| compound | space group | functional | computed VBM–CBM gap [eV] | experiment |
|---|---|---|---|---|
| Ca3Ag3SbP2 | P-62m | HSE06 hybrid DFT | 0.1 | - |
| YSc2RhGa3Ge2 | Amm2 | r2SCAN meta-GGA | 0.0 | - |
| UTlKCl6 | P-31c, No. 163 | HSE06 hybrid DFT | 3.2 | - |
| C38H32O4Si4 | P-1, No. 2 | r²SCAN+rVV10 | 2.9 | - |
| PdLa4Se3 | P2/c, No. 13 | HSE06 hybrid DFT | 0.0 | - |
| Y3Mn2Ge7 | Cmmm | r2SCAN meta-GGA | 0.0 | - |
| KIn2PuBr6 | R3 | HSE06 hybrid DFT | 2.9 | - |
| Eu2BiFeO7 | Imma | HSE06 hybrid DFT | 1.0 | - |
| CaCl2·2H2O | Pbcn | HSE06 hybrid DFT | 6.9 | - |
| C6H8Cl2N2Pt | P2/c, No. 13 | HSE06 hybrid DFT | 2.9 | - |
| SnHfTe3 | Pnma, No. 62 | HSE06 hybrid DFT | 0.7 | - |
| Mn2Ti3 | P4/mmm, No. 123 | r2SCAN meta-GGA | 0.0 | - |
| In3PTe3 | Pmn21 | HSE06 hybrid DFT | 0.6 | - |
| ScCoNaCl6 | P-31c, No. 163 | HSE06 hybrid DFT | 4.4 | - |
| C19H11NO2 | Pc, No. 7 | HSE06 hybrid DFT | 2.1 | - |
| BaAgAmS3 | C2/m | HSE06 hybrid DFT | 1.2 | - |
| CrV2S4 | C2/m | GW (G0W0 from HSE06) | 1.0 | - |
| U2CrN3 | Immm, No. 71 | HSE06 hybrid DFT | 0.0 | - |
| MnAu8 | I4/mmm | r2SCAN meta-GGA | 0.0 | - |
| miassite (Rh17S15) | - | HSE06 hybrid DFT | 0.0 | band gap = 0 eV (a metal, no gap) |
| SrMg2PtZn | I4mm | r2SCAN meta-GGA | 0.0 | - |
| ThNpS2 | R-3m | HSE06 hybrid DFT | 0.0 | - |
| UIn2SrSe4 | P2/m, No. 10 | HSE06 hybrid DFT | 0.9 | - |
| C14H26Cu2N4O10 | P-1 | HSE06 hybrid DFT | 3.4 | - |
| AlBe2RbF8 | R-3m, No. 166 | r2SCAN meta-GGA | 7.7 | - |
| PtSi64 | R-3m, No. 166 | HSE06 hybrid DFT | 0.8 | - |
| C7H6O2 | P2_1/c, No. 14 | HSE06 hybrid DFT | 3.9 | - |
| RhCeSb | F-43m, No. 216 | HSE06 hybrid DFT | 0.9 | - |
| MnHg2Te3 | P3m1, No. 156 | HSE06 hybrid DFT | 0.7 | - |
| CrTl3Na3O8 | R-3m, No. 166 | HSE06 hybrid DFT | 1.7 | - |
| AlNaRb2P2 | Ibam, No. 72 | HSE06 hybrid DFT | 2.3 | - |
| C2H7K2NO13V2 | P-1, No. 2 | HSE06 hybrid DFT | 4.2 | - |